Calculated properties

* Pd8CuIn2, (100) film, about 13 Å thick (on the ordered crystal's own axes), with Sn for the outermost In: HSE03 computed band gap 0.00 eV
* Fe5B2 (space group #65): SOGGA DOS near E_F (about ±0.2 eV) 0.614 states/eV per atom, spin polarization near E_F -13.09 %, maximum local spin moment 2.487 Bohr magnetons
* CsHg2InSe4 (space group #23), Au on the Hg site, 1 out of 8: GGA-PBEsol net magnetic moment of the simulation cell (spin only) 0.998 Bohr magnetons, maximum local spin moment 0.172 Bohr magnetons
* Pd2Te3 (space group #164), neutral Te interstitial, Te-rich case, periodic cell with 30 atoms: vdW-DF-C09 (remark: doubtful: it includes the strain energy of another functional's geometry) ΔE_f 1.26 eV
* TlLaCu2Cl6 (space group R-3): HSE R(589 nm) 8.790 %, index of refraction at 589 nm 1.843, extinction coefficient at 589 nm 0.000, index of refraction at 193 nm 1.907, extinction coefficient at 193 nm 0.244
* MnFe2CoNi6 (space group #11): HSE computed band gap 0.00 eV
* In4AlN5 (space group #119), O on the N site (site 3 of 3), 1 out of 25: GGA-PBEsol ΔE_sub -2.44 eV
* Fe3PdNi4 (space group #51), neutral Fe vacancy (site 2 of 3), 32-atom host supercell: WC DOS near E_F (about ±0.4 eV) 0.892 states/eV per atom, spin polarization near E_F -54.51 %, net magnetic moment of the simulation cell (spin only) 42.07 Bohr magnetons, maximum local spin moment 2.945 Bohr magnetons
* Ni3C (space group #182): PBEsol+DMFT largest screened d-shell local moment in the paramagnetic phase 0.065 Bohr magnetons, max. d-shell μ_inst 1.055 Bohr magnetons
* NiTa2O6 (space group P42/mnm), Ti substituting for Ni, 1 in 4: MS-B86bl net magnetic moment of the simulation cell (spin only) 6 Bohr magnetons, maximum local spin moment 1.524 Bohr magnetons
* In3Ga5P7As (space group Pmm2), Al substituting for Ga (site 4 of 5), 1 in 10: HSE (remark: doubtful: it includes the strain energy of another functional's geometry) ΔE_sub -0.39 eV
* NdOBr (space group #129): r²SCAN net spin moment 1.00 μ_B/atom
* Au4Ag3In2 (space group #12): r2SCAN+SOC DOS near E_F (about ±0.2 eV) 0.289 states/eV per atom
* Ir2NiO6 (space group #136), (1 0 1) surface, d_slab = 8.0 Å: PBEsol+DMFT largest screened d-shell local moment in the paramagnetic phase 1.553 Bohr magnetons, max. d-shell μ_inst 1.727 Bohr magnetons
* Cs2RuF2Br4 (space group I4/mmm): HSE maximum local spin moment 1.704 Bohr magnetons
* Sc3CuZn3Si2 (space group #157), neutral Sc vacancy, 27-atom host supercell: HSE DOS near E_F (about ±0.4 eV) 0.279 states/eV per atom
* Pb3CdS2Se2 (space group #166): GGA-PBEsol harmonic mean of the directional hole effective masses 0.334 mₑ, arithmetic mean of the Voigt and Reuss shear moduli 24.14 GPa, VRH-averaged elastic modulus E 64.04 GPa, second-order elastic constant C11 87.95 GPa, second-order elastic constant C12 48.55 GPa
* V3NiPt (space group #63): GGA-PBEsol (remark: doubtful: the cell and its end members may not have kept one structure) excess enthalpy over a mechanical mixture of I4/mmm V3Ni2 and I4/mmm V3Pt2 -21.91 meV atom⁻¹
* Hf3ZrCo4 (space group #166), neutral Hf vacancy (site 1 of 2), 32-atom host supercell: r²SCAN DOS near E_F (about ±0.4 eV) 0.425 states/eV per atom, spin polarization near E_F 58.96 %, net magnetic moment of the simulation cell (spin only) 12.99 Bohr magnetons, maximum local spin moment 1.416 Bohr magnetons
* Sc6Zr2Ag (space group #189): PET-OMat-S (machine-learned potential) second-order elastic constant C44 30.35 GPa, Hill-averaged Poisson ratio 0.317, aggregate compressional wave velocity V_P 4.726 km/s, S-wave velocity of the polycrystalline material 2.448 km/s, Debye temperature from elastic constants 285.7 K
* B2 ZrCo, (1 1 0) surface, d_slab = 13.3 Å: r²SCAN (remark: not the ground state) net spin moment 0.34 μ_B/atom
* PdPtNi6B4 (space group #38): MS-B86bl (remark: doubtful: it includes the strain energy of another functional's geometry) ΔH_f -0.21 eV/atom
* TaMo3 (space group #12), (1 0 0) surface, d_slab = 4.7 Å: PET-MAD-S 1.6 (machine-learned potential) surface formation energy 3.45 J/m^2
* YGaF6 (space group Fm-3m), Zr substituting for Y, 1 in 8: GGA-PBEsol (remark: doubtful: the moment doesn't fit the electron count, so bands are partly filled on this k-mesh) net magnetic moment of the simulation cell (spin only) 0.750 Bohr magnetons, maximum local spin moment 0.409 Bohr magnetons